Calculated properties

According to DFT-PBEsol, tetragonal titanium chromium sulfide (Ti$_4$CrS$_4$) [I4/m, no. 87] has a formation energy of -1.3 eV/atom.